Calculated properties

At the ωB97M-V without VV10//ωB97X-D3(BJ) level, gaseous Ga(NEt2) (name: (diethylamido)gallium) shows a μ_tot of 0.90 D. According to ωB97X-D3(BJ), gaseous IrH(C2H4)(acac)Cl (acac: acetylacetonate) has a μ_tot of 6.11 D. According to scalar-relativistic r2SCAN, an isolated pair of neutral Na and Al atoms (lowest electronic state found, positive if the Al end is positive) has a dipole moment at R = 0.8 Å of -2.64 D, a dipole moment at R = 0.9 Å of -2.95 D, a dipole moment at R = 1 Å of -3.22 D, a dipole moment at R = 1.1 Å of -3.47 D, a dipole moment at R = 1.2 Å of -3.67 D and a dipole moment at R = 1.3 Å of -3.83 D. At the ωB97X-D3(BJ) level, gaseous BF3 shows a μ_tot of 0.00 D. At the scalar-relativistic r2SCAN level, an isolated Pd⁰–Ta⁰ atom pair (lowest-lying state found, taken as positive with the positive pole at Ta) shows a dipole moment at R = 0.9 Å of 2.89 D, a dipole moment at R = 1 Å of 2.89 D, a dipole moment at R = 1.1 Å of 2.79 D, a dipole moment at R = 1.2 Å of 1.88 D, a dipole moment at R = 1.3 Å of 1.02 D and a dipole moment at R = 1.4 Å of 1.11 D. At the ωB97M-V without VV10//ωB97X-D3(BJ) level, gaseous Cr(CO)4 (name: tetracarbonylchromium) shows a μ_tot of 3.87 D. According to PBE0-D3(BJ), gaseous SeMe(NCO) has a molecular dipole of 3.17 D, an ε_HOMO of -6.46 eV, a computed energy difference between the LUMO and the HOMO of 5.01 eV, a zero point energy of 132.7 kJ mol⁻¹, a standard entropy S° at 298 K of 339 J/(mol K) and a harmonic wavenumber of the most intense infrared absorption of 2343 1/cm. At the ωB97M-V without VV10//ωB97X-D3(BJ) level, gaseous HfF(OH)3 (name: fluorotrihydroxohafnium) shows a μ_tot of 2.95 D. According to ωB97M-V without VV10//ωB97X-D3(BJ), gaseous SiH3(CH2tBu) (name: (neopentyl)silane) has a μ_tot of 0.93 D. According to ωB97M-V without VV10//ωB97X-D3(BJ), gaseous V(O)Me3 (name: trimethyloxovanadium) has a μ_tot of 2.29 D. At the PBE0-D3(BJ) level, gaseous BiH2(OtBu) shows a molecular dipole of 1.18 D, an ε_HOMO of -7.26 eV, a computed energy difference between the LUMO and the HOMO of 6.19 eV, a zero point energy of 361.6 kJ mol⁻¹, a standard entropy S° at 298 K of 401 J/(mol K) and a harmonic wavenumber of the most intense infrared absorption of 1785 1/cm. According to ωB97M-V without VV10//ωB97X-D3(BJ), gaseous InH(NEtMe) (name: (ethylmethylamido)hydridoindium) has a μ_tot of 0.82 D. At the ωB97M-V without VV10//ωB97X-D3(BJ) level, gaseous CuCl2 (name: copper dichloride) shows a μ_tot of 0.01 D. According to scalar-relativistic r2SCAN, an isolated pair of neutral Ti and Sn atoms (lowest electronic state found, positive if the Sn end is positive) has a dipole moment at R = 0.25 Å of 0.14 D, a dipole moment at R = 0.3 Å of 1.93 D, a dipole moment at R = 0.35 Å of 1.41 D, a dipole moment at R = 0.4 Å of -2.27 D, a dipole moment at R = 0.45 Å of -2.76 D and a dipole moment at R = 0.5 Å of -5.02 D. According to rev-vdW-DF2, gaseous RhF6 (from the crystal with space group Pnma, 4 formula units per primitive cell, hypothetical packing copied from the Ir analogue) has a total dipole moment μ_tot of 0.00 D, a lowest harmonic vibrational wavenumber of 191 1/cm and a mean bond length ⟨d(Rh–F)⟩ of 1.851 Å. At the ωB97X-D3(BJ) level, gaseous Ga(HCOO)F2 shows a μ_tot of 3.45 D.